Computed values

Task: estimate the DFT (PBEsol) result for a neutral Ac vacancy in LiAcSbH in P3m1 (32-atom cell) (remark: doubtful).
Answer: net μ_spin per cell 0.161 μ_B and largest local magnetic moment (spin contribution) 0.011 μ_B

Q: What does TASK give for a Ni dopant on a Co site (Ni_Co) in olivine-type CoPO4 (doped with 25% nickel) (remark: not the ground state)?
A: The net μ_spin per cell is 15 μ_B and the largest local magnetic moment (spin contribution) is 3.192 μ_B.

Q: What does BEEF-vdW give for a neutral missing Pu atom (V_Pu) in PuI3 in Cmcm (24-atom supercell)?
A: The net μ_spin per cell is 22.12 μ_B and the largest local magnetic moment (spin contribution) is 5.106 μ_B.

Q: What does MS1 give for a neutral missing Cd atom (V_Cd) (site 1 of 3) in Cd3Zn4O7 in Cm (28-atom supercell)?
A: The net μ_spin per cell is 1.999 μ_B and the largest local magnetic moment (spin contribution) is 0.436 μ_B.